{"compound": "YPSe4", "space_group": "P-1", "system": "two-dimensional (2D) nanosheet, 2 layers", "method": "r2SCAN+D3(BJ)", "EA [eV]": 4.52}
{"compound": "chalcopyrite ZnSnN2", "system": "(110)-oriented surface, 10.0 Å film", "method": "r2SCAN+SOC", "EA [eV]": 4.90}
{"compound": "ordered LiBr0.5I0.5", "space_group": "I-42d", "system": "(110)-oriented surface, 6.4 Å film", "method": "HSE06", "EA [eV]": 1.70}
{"compound": "Hg3STe2", "space_group": "Imm2", "system": "(100)-oriented surface, 6.7 Å film", "method": "r2SCAN+D4", "EA [eV]": 4.22}
{"compound": "KIrF6", "system": "(11-20) film, about 8 Å thick (on the ordered crystal's own axes), with Br for the outermost F", "method": "HISS", "remark": "doubtful: the cells may be in different spin or electronic states, so their differences needn't come from the stated change", "EA [eV]": 5.89}
{"compound": "PbAl2ZrO6", "space_group": "P-3m1", "system": "(11-20)-oriented surface, 6.9 Å film", "method": "r2SCAN+rVV10", "EA [eV]": 2.93}
{"compound": "CuAlTe2", "space_group": "Pm", "system": "two-dimensional (2D) nanosheet, 2 layers", "method": "HSE06+D3", "remark": "doubtful", "EA [eV]": 3.35}
{"compound": "chalcopyrite GaAs0.5Sb0.5", "system": "(110)-oriented surface, 8.4 Å film", "method": "PBEsol", "EA [eV]": 4.02}
{"compound": "RhPSe", "space_group": "P213", "system": "(110)-oriented surface, 8.2 Å film", "method": "WC", "EA [eV]": 4.64}
{"compound": "HgIn4As4Se", "space_group": "R3m", "system": "(11-20)-oriented surface, 6.5 Å film", "method": "HSE06", "EA [eV]": 4.20}
{"compound": "Cs2TiF4Cl2", "space_group": "C2/m", "system": "(010)-oriented surface, 3.4 Å film", "method": "HISS+SOC", "EA [eV]": 2.83}
{"compound": "SiAs", "system": "neutral Si vacancy (site 3 of 3) in a sheet, 36-atom cell", "method": "mBEEF", "EA [eV]": 4.86}
{"compound": "ScInS2", "space_group": "R-3m", "system": "(11-20)-oriented surface, 7.4 Å film", "method": "TASK", "EA [eV]": 2.86}
{"compound": "Cd2HgSe2Te", "space_group": "Imm2", "system": "(100)-oriented surface, 11.0 Å film", "method": "r2SCAN", "EA [eV]": 4.38}
{"compound": "Ba2SH2", "space_group": "P-3m1", "system": "(11-20)-oriented surface, 8.9 Å film", "method": "PBEsol", "EA [eV]": 1.58}
{"compound": "Cu2HgGeSSe3", "space_group": "Cm", "system": "(010)-oriented surface, 12.1 Å film", "method": "HSE06", "EA [eV]": 4.77}
{"compound": "CaPb2Te3", "space_group": "Immm", "system": "(010)-oriented surface, 6.4 Å film", "method": "r2SCAN+rVV10", "EA [eV]": 2.91}
{"compound": "SiSTe", "space_group": "P21/c", "system": "two-dimensional (2D) nanosheet, 2 layers", "method": "LDA", "EA [eV]": 3.85}
{"compound": "HfSnS4", "space_group": "Pmc21", "system": "two-dimensional (2D) nanosheet, 1 layer", "method": "rVV10", "EA [eV]": 6.45}
{"compound": "KLi2LuSb2", "space_group": "P-3m1", "system": "(11-20)-oriented surface, 9.2 Å film", "method": "rMS-RPBEl", "EA [eV]": 2.32}
{"compound": "Ba2TbNbO6", "space_group": "I4/m", "system": "(100) surface, 11.9 Å film", "method": "r2SCAN", "EA [eV]": 2.32}
{"compound": "hexagonal U3O8", "system": "(10-10)-oriented surface, 5.9 Å film", "method": "HSE06", "EA [eV]": 4.04}
{"compound": "BeP2", "space_group": "P41212", "system": "(001)-oriented surface, 4.2 Å film", "method": "MGGAC", "EA [eV]": 3.87}
{"compound": "GeSiN2O", "space_group": "Cc", "system": "(010)-oriented surface, 11.3 Å film", "method": "r2SCAN", "EA [eV]": 3.90}
{"compound": "Ta2WMoO11", "space_group": "R3m", "system": "two-dimensional (2D) nanosheet, 2 layers", "method": "HSE06", "remark": "doubtful", "EA [eV]": 5.90}
{"compound": "CsAuF6", "space_group": "R-3", "system": "(11-20)-oriented surface, 8.0 Å film", "method": "PBEsol", "EA [eV]": 6.32}
{"compound": "KPbF2Br", "space_group": "Cmcm", "system": "(100)-oriented surface, 11.9 Å film", "method": "r2SCAN", "EA [eV]": 2.02}
{"compound": "HfTi2SiC4", "space_group": "P3m1", "system": "(11-20)-oriented surface, 5.0 Å film", "method": "HSE06", "EA [eV]": 2.99}
{"compound": "ordered BeHg0.5Zn1.5S3", "space_group": "C2", "system": "(100)-oriented surface, 16.7 Å film", "method": "MS1", "EA [eV]": 3.53}
{"compound": "ordered Hg0.5Zn0.5S", "system": "film with its surfaces parallel to the (100) planes, about 10 Å thick (on the ordered crystal's own axes), with Se for the outermost S", "method": "HSE06", "EA [eV]": 4.03}
{"compound": "Cs2SnHgBr6", "space_group": "R-3", "system": "(10-10) surface, 9.2 Å film", "method": "HSE06", "remark": "doubtful: the cells may differ in a second way, such as a distortion that only some of them made, so their differences needn't come from the stated change", "EA [eV]": 3.39}
{"compound": "InGa2P2Sb", "space_group": "Imm2", "system": "(010)-oriented surface, 8.2 Å film", "method": "r2SCAN", "EA [eV]": 4.02}